Calculated properties

1. amorphous In-Ga-Zn oxide (In:Ga:Zn = 2:1:1), O atom (neighbours In at 2.04 Å (which has 4 O), Zn at 2.07 Å (4 O), In at 2.10 Å (6 O), In at 2.11 Å (6 O)), defect-free, quenched sample 7, 1 eV broadening, energy scale calibrated to ZnO's measured peak: r2SCAN with a full core hole (remark: such values missed their lab check; a learned potential made the glass) onset energy of the oxygen K-edge NEXAFS spectrum at the 0.25 Mb level 531.68 eV, center of mass of the O K-edge XAS spectrum between 528 and 548 eV 538.68 eV, O K-edge XAS peak position (1st of 3 peaks) 533.2 eV, position of the 2nd of 3 oxygen K-edge absorption peaks 536.6 eV, energy position of peak 3 of 3 in the O K-edge absorption spectrum 545.1 eV
2. the aqueous equilibrium [Co(C6H6O7)(H2O)3]⁺ ⇌ [Co(C6H5O7)(H2O)3] + H⁺, ligand, in any protonation state: citrate: LC-ωPBE-D3(BJ)/SMD//B3LYP-D4 with no outer waters and a literature proton hydration energy (remark: the same calculation in ωB97M-V/SMD missed its lab check; the method's mean absolute error on like measurements is 4.1 log units; a species may have a lower form) acidity constant pK_a at 25 °C -3.4
3. Nb cluster of 4 atoms on the Si(111) surface, each top Si site bearing a single CH₃, lowest flat-lying form: r2SCAN+rVV10 (remark: may include a change of the surface itself) d_min(Nb-Nb) in the cluster 2.31 Å, distance to the nearest surface H atom 2.27 Å, Bader charge transfer from the cluster to the support (positive when the cluster loses electrons) 0.33 e, net Hirshfeld spin moment of the cluster 1.9 Bohr magnetons, cluster/support interaction energy with the isolated cluster kept at its adsorbed geometry (positive for attraction) 1.04 eV
4. cassiterite (stannic oxide), diffusion of interstitial Br, path: the lowest for long-range travel along one line, charge +1: PBEsol (remark: not checked against measurements) migration barrier 0.15 eV
5. α-quartz germania, (Y_Ge–F_O) defect complex, charge -1, spin 1/2, about C1 symmetry, nucleus: Y with 3 O at 2.06 to 2.09 Å and 1 F at 2.16 Å, part of the defect, 3.11 Å from the atom with the most spin: HSE06 (remark: this charge is never the stable one; the isotropic part lacks core polarization) ⁸⁹Y HFC principal value (smallest in magnitude) -19.8 MHz, ⁸⁹Y principal hyperfine coupling constant (intermediate in magnitude) -19.9 MHz, ⁸⁹Y hyperfine A-tensor eigenvalue of largest magnitude -28.2 MHz
6. hexagonal lanthana, (N_O–Hf_La) defect complex, charge +1, spin 1/2, on the O site with 6 La at a mean 2.73 Å, about C1 symmetry, nucleus: La with 6 O at 2.36 to 2.71 Å and 1 N at 2.75 Å, 2.75 Å from the atom with the most spin: r2SCAN on HSE06 geometries (remark: this charge is never the stable one) atomic spin population (Voronoi partitioning) -0.003 electrons
7. a-InGaO (In:Ga = 1:2), In atom (bonded to 5 O; 3.43 Å from the defect) at interstitial H (charge +1; as a hydroxyl; nearest metals Ga at 2.3 Å, Ga at 2.7 Å, In at 2.7 Å, Ga at 2.8 Å and Ga at 2.9 Å): LAK on r2SCAN geometries (remark: such values missed their lab check, which had only other elements; a learned potential made the glass; includes a lasting rearrangement of the glass) C_Q (e²qQ/h) of ¹¹⁵In 173 MHz
8. otherwise H-covered 4H-SiC(000-1) with bilayer steps, reaction BH2* → BH* + H* (decomposition of an adsorbed fragment; the group's H moves to a surface Si atom that is two bonds from its site) at two neighbouring atoms of a step's edge (Si-BH2 and bare Si), 2.62 nm² cell: transition-state theory on ωB97M-V//r2SCAN+rVV10 (remark: r2SCAN+rVV10 missed its lab check on barriers; a higher saddle may lie on the way) log10(k/s⁻¹) at 1100 °C 10.3, log10(k/s⁻¹) at 1350 °C 10.7, log10(k/s⁻¹) at 1600 °C 10.9
9. hydroxylated monoclinic ZrO2(-111), with 4.5 bridging OH per nm², Co atom (bonded to 5 C and Co; one of 2 alike) of intact adsorbed dicobalt hexacarbonyl tert-butylacetylene, coverage 0.75 per nm²: r2SCAN ΔSCF on r2SCAN+rVV10 geometries (remark: not checked against measurements; at best metastable, as a reacted form is lower; less sure for a transition metal in a compound) initial-state part of the Co 2p3/2 shift (relative to Co bonded to 5 C and Co in gaseous CCTBA) 0.15 eV
10. bare amorphous InGaZnO4, gain peak (mostly the antisymmetric C-H stretch of CH3 bonded to Al) in the infrared difference spectrum (after less before, reacting groups only, field normal to the surface, 20 cm-1 line width) of the step AlMe2* → AlMe* + Me* (earlier: AlMe3 monomer dissociates at its bond to Me), 1.2 nm² cell: r2SCAN+rVV10 (remark: not checked against measurements; one small patch, and a learned potential made the glass; the product may have lower forms) increase in I_IR per cell, reported as one line of the same peak amplitude 2.9 km/mol
11. B2 ruthenium aluminide, point defect S_Ru: PBEsol (remark: not checked against measurements) minimum principal component of the elastic dipole tensor (positive = expansive) 4.8 eV, intermediate principal elastic dipole component (sign convention: positive = expansive) 4.8 eV, largest eigenvalue of the defect force-dipole tensor (positive when the defect expands the lattice) 9.6 eV
12. a-GaZnO (Ga:Zn = 1:1), O atom (neighbours Ga at 1.82 Å (which has 4 O), Ga at 1.93 Å (5 O), Zn at 2.01 Å (4 O); 1.91 Å from the defect) at an O vacancy (charge +2; the missing O was bonded to 2 Ga and 1 Zn; nearest metals Zn at 2.1 Å, Ga at 2.1 Å, Ga at 2.5 Å, Ga at 3.1 Å and Ga at 3.7 Å): HSE06 ΔSCF on r2SCAN geometries (remark: not checked against measurements; a learned potential made the glass; includes a lasting rearrangement of the glass; without the cell's charged background, about 0.2 eV higher per unit of positive charge) O 1s binding energy relative to the average for oxygen in the defect-free film 0.27 eV
13. aluminum arsenide, v_Al-mediated In_Al diffusion, path: the lowest for long-range travel, charge -3: r²SCAN (remark: a rival form or path lies close; not checked against measurements) ΔP_min, lowest principal value of the transition-state elastic dipole tensor less the orientational average of the ground-state one (P > 0 for expansion) -6.4 eV, middle principal value of the elastic dipole difference between the transition state and the orientational average of the ground state, positive for expansion -2.0 eV, largest principal value of the saddle-point elastic dipole tensor relative to the orientationally averaged ground-state dipole tensor (positive for lattice expansion) 3.5 eV
14. TiSi2 (Cmcm), added Sb atom, having taken the site of one Si, which it pushed off: r²SCAN local magnetic moment on Sb 0 Bohr magnetons, relaxation volume ΔV_rel 30.8 Å³, closest Sb-Si contact 2.60 Å, closest Sb-Ti contact 2.67 Å
15. non-crystalline In–Ga–Zn oxide with [In]:[Ga]:[Zn] = 10:1:1, O atom (neighbours In at 2.05 Å (which has 5 O), In at 2.09 Å (6 O), In at 2.10 Å (4 O); 2.18 Å from the defect) at an O vacancy (charge +2; the missing O was bonded to 4 In; nearest metals In at 2.2 Å, In at 2.4 Å, In at 2.7 Å, In at 2.8 Å and In at 3.5 Å): LAK on r2SCAN geometries (remark: such values missed their lab check; a learned potential made the glass) ¹⁷O QCC (C_Q) 5.95 MHz, electric field gradient asymmetry parameter 0.47
16. bare monoclinic HfO2(-111), N atom (in C2H6N; bonded to 2 C, and to Hf of the surface; N-C 1.45 to 1.46 Å, N-surface Hf 2.14 Å) of the adsorbed product of the step Hf(NMe2)3* → Hf(NMe2)2* + NMe2* (earlier: Hf(NMe2)4 dissociates at its bond to NMe2), coverage 0.76 per nm²: PBEsol ΔSCF on r2SCAN+rVV10 geometries (remark: its lab check passed, but had no case like this; the product may have lower forms) binding energy E_b of the nitrogen 1s level with respect to the vacuum level of the surface without adsorbates (calibrated to one measured line) 402.36 eV
17. an O vacancy in amorphous In-Ga-Zn oxide (In:Ga:Zn = 3:1:2), 168-atom sample no. 7: HISS + transition-state theory with r2SCAN prefactors (remark: a learned potential made the glass; not checked against measurements) lg(D_0 / cm² s⁻¹), charge state +2, Arrhenius fit over 100–400 °C -0.2
18. α-cristobalite SiO₂(101) slab with single (Q3) silanols at a coverage of 4.9 nm⁻², C atom (in C12H15HfO; bonded to H, 2 C and Hf; one of 8 alike) of the adsorbed product of the step O-Hf(MeCp)2(OMe)* + H2O + H2O → O-Hf(MeCp)2(OH)* + MeOH + H2O (earlier: Hf(MeCp)2Me(OMe) binds at O-H and loses Me as CH4), coverage 0.61 per nm²: HSE06 ΔSCF on r2SCAN+rVV10 geometries (remark: not checked against measurements; the product may have lower forms) core-level C 1s binding-energy shift (relative to C bonded to H, 2 C and Hf in gaseous Hf(MeCp)2Me(OMe), a mean over 4 such atoms) 0.48 eV
19. otherwise H-terminated diamond (110) surface, reaction H(g) + SiH3* → SiH2* + H2(g) (abstraction by a radical) at a surface C atom, a neighbouring C bears H, 1.07 nm² cell: RPBE//r2SCAN+rVV10 (remark: r2SCAN+rVV10 missed its lab check on barriers; no saddle was found) max(E_j − E_i) over all states i and later states j of the reaction path, including the desorbed state 0.06 eV
20. zircon-type ZrSiO₄, (P_Si–P_Si) defect complex, charge +1, spin 1/2, about Cs symmetry, nucleus: P with 4 O at 1.53 to 1.55 Å, part of the defect, 3.02 Å from the atom with the most spin: HSE06 (remark: this charge is never the stable one; the isotropic part lacks core polarization) smallest-magnitude principal value of the ³¹P hyperfine tensor -0.33 MHz, ³¹P principal hyperfine coupling constant (intermediate in magnitude) -0.45 MHz, strongest principal phosphorus-31 hyperfine coupling 2.14 MHz
21. the aqueous cleavage of the Ga-P bond of Ga(OH)2(H2O)-PH2 (a cluster model of GaP) by acid hydrolysis with H3O⁺, 4 further explicit waters, etchant at 1 mol/L, hydrolysis: r2SCAN-D4/SMD//B3LYP-D4 (remark: this method missed its lab check; includes the metal's uptake of water; the metal may hold too few waters) relative Gibbs free energy of the intermediate at 25 °C (bond not yet cleaved, nothing new on the metal centre apart from water, separated reactants = 0) -13.4 kJ mol⁻¹
22. hydroxyl-covered (0001) face of alpha-Al₂O₃ bearing 15.3 bridged OH groups per square nanometre, surface O atom (bonded to 2 Al, and to W of the adsorbate; accepting an H bond from O; level with the adsorbate-free surface's top heavy atom; one of 2 alike) beside the adsorbed product of the step O-H* + O-WF5* → (O)2WF4* + HF (earlier: WF6 binds at O-H and loses F as HF), coverage 0.73 per nm²: HSE06 ΔSCF on r2SCAN+rVV10 geometries (remark: its lab check passed, but had no case like this; the product may have lower forms) binding energy E_b of the oxygen 1s level with respect to the vacuum level of the surface without adsorbates (calibrated to one measured line) 534.74 eV, oxygen 1s core-electron binding energy shift (ΔCEBE) from the same level in the substrate 0.58 eV
23. gallium(III) nitride, (Zn_Ga–Li_Ga) defect complex, charge -1, spin 1, about Cs symmetry, nucleus: Ga with 4 N at 1.92 to 1.95 Å, 1.95 Å from the atom with the most spin: r2SCAN on HSE06 geometries (remark: the isotropic part lacks core polarization; in a test radical the isotropic part was over 25% off the all-electron value) isotropic hf interaction constant a of ⁶⁹Ga -48.2 MHz, axial hyperfine coupling constant b of ⁶⁹Ga (with A∥ = a + 2b) 1.11 MHz
24. molybdenum phosphide (P-6m2), point defect Rh_P: optB86b-vdW on r2SCAN geometries (remark: not checked against measurements) dissolution energy of Rh with elemental bulk Rh and P as reference states 3.48 eV